* a-SiO₂ with OH coverage of 4.1 nm⁻², Zr atom (in Cl2Zr; bonded to 2 Cl, and to 2 O of the surface) of the adsorbed product of the step O-H* + O-ZrCl3* → (O)2ZrCl2* + HCl (earlier: ZrCl4 binds at O-H and loses Cl as HCl), adsorption density 0.69 nm⁻²: r2SCAN+rVV10 (remark: one small patch, and a learned potential made the glass; the surface is metastable, as it has a lower form; the product may have lower forms) shortest bond length Zr-Cl 2.35 Å, longest bond length Zr-Cl 2.37 Å, shortest bond length Zr-O (to the surface) 1.91 Å, longest bond length Zr-O (to the surface) 1.94 Å, height above the adsorbate-free surface's top heavy atom 0.4 Å
* dimerized (100) surface of Si₀.₅Ge₀.₅ with (2×1) periodicity and one hydrogen atom adsorbed on each dimer atom, Zr atom (bonded to 4 Cl and H) of intact adsorbed ZrCl4, adsorption density 0.82 nm⁻²: r2SCAN+rVV10 (remark: one random arrangement of the alloy) shortest bond length Zr-Cl 2.33 Å, longest bond length Zr-Cl 2.35 Å, bond length Zr-H 2.35 Å, height above the adsorbate-free surface's top heavy atom 3.1 Å